Calculated properties

Formula; Space group; Case; Method; Remark; κL at 200 K [W/m-K]; κL at 400 K [W/m-K]; κL at 600 K [W/m-K]
4H-silicon carbide; P6_3mc, hexagonal; substitutional Rh on the C site, 4H phase, carbon k position, q = +1, 1×10²⁶ defects/m³, orientation-averaged, no scattering by free electrons or holes; HSE06 (partly with r²SCAN force constants) + T-matrix and Boltzmann transport; "the same calculation in r2SCAN missed its lab check on dopants that give free carriers; the defect's scattering is probably a little low; from a small supercell, whose images affect the defect strongly"; 211; 113; 82.7